First-principles data

| compound | symmetry | case | method | calculated band gap [eV] |
|---|---|---|---|---|
| Ti2VCN2 | C2/m | Immm order | DFT (PBEsol) | 0.00 |